{"formula": "Ge2ON2", "sg": "Cmc21", "case": "Er on Ge's site", "xc": "r2SCAN with HSE06 band edges", "remark": "further charges may be stable", "N_unpaired (excluding 4f, q = 0)": 1, "N_unpaired (excluding 4f, q = -1)": 0.00}
{"formula": "B1 Co1 Mg1 O4", "sg": "Pnma, orthorhombic", "case": "substitutional Pr on the Mg site (PrMg)", "xc": "r2SCAN with HSE06 band edges", "N_unpaired (excluding 4f, q = +1)": 0.00, "N_unpaired (excluding 4f, q = 0)": 1}
{"formula": "Br6 Na3 Sm1", "sg": "R-3, rhombohedral", "case": "substitutional Hf on the Sm site (HfSm)", "xc": "r2SCAN+rVV10 with HSE06 band edges", "N_unpaired (excluding 4f, q = +1)": 0.00, "N_unpaired (excluding 4f, q = 0)": 1, "N_unpaired (excluding 4f, q = -1)": 2}
{"formula": "Li1 Mo4 Nd2 O16 Tl1", "sg": "C2/c, monoclinic", "case": "Li antisite on the Nd site (LiNd)", "xc": "r2SCAN with HSE06 band edges", "remark": "further charges may be stable", "N_unpaired (excluding 4f, q = -1)": 1, "N_unpaired (excluding 4f, q = -2)": 0.00}
{"formula": "chalcopyrite CdGeP2", "sg": "I-42d", "case": "Er on Cd's site", "xc": "r2SCAN with HSE06 band edges", "N_unpaired (excluding 4f, q = +1)": 0.00, "N_unpaired (excluding 4f, q = 0)": 1}
{"formula": "Cs3 Dy1 S6 Tb2", "sg": "C2/m, monoclinic", "case": "substitutional Zr on the Dy site (ZrDy)", "xc": "r2SCAN+rVV10 with HSE06 band edges", "remark": "further charges may be stable", "N_unpaired (excluding 4f, q = +1)": 0.00, "N_unpaired (excluding 4f, q = 0)": 1}
{"formula": "magnesium orthotellurate (Mg3TeO6)", "sg": "R3, rhombohedral", "case": "substitutional Ho on the Mg site (HoMg), site 3a at 0 0 0.49", "xc": "r2SCAN with HSE06 band edges", "remark": "further charges may be stable", "N_unpaired (excluding 4f, q = +1)": 0.00, "N_unpaired (excluding 4f, q = 0)": 1}
{"formula": "NaCl-type rubidium hydride", "case": "substitutional Dy on the Rb site (DyRb)", "xc": "r2SCAN+rVV10 with HSE06 band edges", "remark": "further charges may be stable", "N_unpaired (excluding 4f, q = +2)": 0.00, "N_unpaired (excluding 4f, q = +1)": 1, "N_unpaired (excluding 4f, q = 0)": 2}